Task: estimate the RPBE//rev-vdW-DF2 result for Ta(CH₂)(CH₃)₂Cl₂* → Ta(CH₃)₂Cl₂* + CH₂* on Al-terminated Al₃Ta(110).
Answer: activation barrier from the adsorbed reactant 0.47 eV

Q: What does optB88-vdW//rev-vdW-DF2 give for COOH(a) → CO₂(a) + H(a) on the Si-terminated (111) face of CoSi₂ (remark: the same calculation in rev-vdW-DF2 missed its lab check)?
A: The activation barrier from the adsorbed reactant is 1.01 eV.

Q: What does r2SCAN+rVV10//rev-vdW-DF2 give for the reaction SiH2OC(CF3)(CHC(CF3)(O))* → SiHOC(CF3)(CHC(CF3)(O))* + H* on Cu(111) (remark: the same calculation in rev-vdW-DF2 missed its lab check)?
A: The activation barrier from the adsorbed reactant is 0.15 eV.

Task: estimate the optB88-vdW//rev-vdW-DF2 result for the surface reaction BO(ads) → B(ads) + O(ads) on Mo(110) (remark: the same calculation in rev-vdW-DF2 missed its lab check).
Answer: activation barrier from the adsorbed reactant 1.08 eV

Q: What does rev-vdW-DF2 give for the reaction CH3C(O)CHC(CH2)O* → CH3C(O)CHCCH2* + O* on Si-terminated NiSi2(111) (remark: this method missed its lab check; the surface itself rearranges)?
A: The activation barrier from the adsorbed reactant is 0.63 eV.

Q: What does rev-vdW-DF2 give for the reaction CCCCC* → CCC* + C2* on Ni/Si-terminated NiSi(111) (remark: this method missed its lab check; the surface itself rearranges)?
A: The activation barrier from the adsorbed reactant is 1.19 eV.

Task: estimate the r2SCAN+rVV10//rev-vdW-DF2 result for the reaction Sc(CH3CH(CH2)CH3)Cp2* → ScCp2* + CH3CH(CH2)CH3* on Al/Sc-terminated Al3Sc(111) (remark: the same calculation in rev-vdW-DF2 missed its lab check; a pose with a barely broken bond is lower).
Answer: activation barrier from the adsorbed reactant 0.27 eV

Q: What does optB88-vdW//rev-vdW-DF2 give for the reaction CH3CCHC* → CH2CCHC* + H* on Co/Si-terminated CoSi(100) (remark: the same calculation in rev-vdW-DF2 missed its lab check)?
A: The activation barrier from the adsorbed reactant is 0.83 eV.

Q: What does RPBE//rev-vdW-DF2 give for the reaction Cu(hfac)* → Cu* + hfac* on Al-terminated θ-CuAl2(001) (hfac: hexafluoroacetylacetonate) (remark: the surface itself rearranges; an earlier saddle may be higher)?
A: The activation barrier from the adsorbed reactant is 0.36 eV.

Q: What does r2SCAN+rVV10//rev-vdW-DF2 give for the reaction CHCHCHCHCHC* → CHCHCH* + CHCHC* on Si-terminated tetragonal MoSi2(112) (remark: the same calculation in rev-vdW-DF2 missed its lab check)?
A: The activation barrier from the adsorbed reactant is 1.58 eV.

Task: estimate the r2SCAN+rVV10//rev-vdW-DF2 result for the reaction MoCp(NH)* → Mo(Cp)* + NH* on Mo/N-terminated β-Mo2N(001) (remark: the same calculation in rev-vdW-DF2 missed its lab check).
Answer: activation barrier from the adsorbed reactant 1.17 eV

Task: estimate the optB88-vdW//rev-vdW-DF2 result for the reaction CCHC(O)CHC* → CCHCO* + CHC* on Ru(0001) (remark: the same calculation in rev-vdW-DF2 missed its lab check).
Answer: activation barrier from the adsorbed reactant 1.17 eV

Task: estimate the rev-vdW-DF2 result for the reaction Ir(MeCp)(cod)* → Ir(cyclo[C(CH2)CHCHCHCH])(cod)* + H* on Ir(111) precovered with 1.2 (MeCp) per nm² (1.61 nm² cell, cod: 1,5-cyclooctadiene) (remark: this method missed its lab check on clean surfaces' barriers).
Answer: activation barrier from the adsorbed reactant 0.85 eV

Task: estimate the optB88-vdW//rev-vdW-DF2 result for the reaction Ta(CH3OH)N* → TaN* + CH3OH* on N-terminated ε-TaN(10-11) (remark: the same calculation in rev-vdW-DF2 missed its lab check; the barrier may be far too high, as the path may not begin at the reactant's lowest pose).
Answer: activation barrier from the adsorbed reactant 1.17 eV

Task: estimate the r2SCAN+rVV10//rev-vdW-DF2 result for the reaction Ru(chd)(CO)* → Ru(chd)* + CO* on Al-terminated RuAl(100) (chd: 1,3-cyclohexadiene) (remark: the same calculation in rev-vdW-DF2 missed its lab check; the saddle has no imaginary mode on a rigid slab).
Answer: activation barrier from the adsorbed reactant 1.76 eV

Task: estimate the optB88-vdW//rev-vdW-DF2 result for loss of hydrogen to the surface, cyclo[CH(CH₂CH₃)CH₂CH₂CH₂CH₂]* → cyclo[C(CH₂CH₃)CH₂CH₂CH₂CH₂]* + H*, on Ru/Si-terminated CsCl-type RuSi(110) (remark: the same calculation in rev-vdW-DF2 missed its lab check).
Answer: activation barrier from the adsorbed reactant 1.50 eV and energy of the transition state relative to the gas-phase reactant 0.66 eV

Task: estimate the rev-vdW-DF2 result for the bond scission of adsorbed CH₃CH₂CH₂CH that gives CH₃CH₂CH₂C* and H* on rhodium (111) (remark: this method missed its lab check).
Answer: activation barrier from the adsorbed reactant 0.03 eV

Q: What does optB88-vdW//rev-vdW-DF2 give for the bond scission of adsorbed W(OH)Cl₄ that gives WOCl₄* and H* on tungsten (110) (remark: the same calculation in rev-vdW-DF2 missed its lab check)?
A: The activation barrier from the adsorbed reactant is 0.79 eV.

Task: estimate the RPBE//rev-vdW-DF2 result for the decomposition of adsorbed Al(CH₃CH(CH₂)CH₃)(acac) to adsorbed Al(acac) and CH₃CH(CH₂)CH₃ fragments on NiAl(110) with Al/Ni termination (acac: acetylacetonate).
Answer: activation barrier from the adsorbed reactant 0.68 eV

Q: What does r2SCAN+rVV10//rev-vdW-DF2 give for splitting of Ti(NH₂)(HI)I* into Ti(NH₂)I* + HI* on the mixed nitrogen/titanium-terminated TiN(100) surface (remark: the same calculation in rev-vdW-DF2 missed its lab check; the top lies below the separated reactants or products)?
A: The activation barrier from the adsorbed reactant is 0.12 eV.

Q: What does RPBE//rev-vdW-DF2 give for the reaction AlH2(Cp)* → AlH2* + (Cp)* on Al/Co-terminated CoAl(110) (remark: the program warned about an electronic state)?
A: The activation barrier from the adsorbed reactant is 0.48 eV and the energy of the transition state relative to the gas-phase reactant is -1.82 eV.

Task: estimate the r2SCAN+rVV10//rev-vdW-DF2 result for the reaction HCl* → Cl* + H* on Si-terminated C54-TiSi2(111) precovered with 10.3 Cl per nm² (slab cell with a surface area of 1.36 nm²) (remark: the same calculation in rev-vdW-DF2 missed its lab check on clean surfaces' barriers; the surface itself rearranges; the layer rearranges into a lower form than its reference; an adsorbed state may be short-lived; the layer has a lower arrangement that the search missed; counts from the reactant's rearranged layer; may include a further rebuilding of the surface; the saddle is mainly another motion than the bond's breaking).
Answer: activation barrier from the adsorbed reactant 0.68 eV and reverse activation barrier from the separately adsorbed products 1.55 eV

Task: estimate the RPBE//rev-vdW-DF2 result for CH₂NH_ads → CH₂N_ads + H_ads on silicon-terminated tetragonal WSi₂(112).
Answer: activation barrier from the adsorbed reactant 1.39 eV and energy of the transition state relative to the gas-phase reactant 0.19 eV

Task: estimate the RPBE//rev-vdW-DF2 result for the bond scission of adsorbed CH₂OH that gives CHOH* and H* on platinum (111).
Answer: activation barrier from the adsorbed reactant 0.65 eV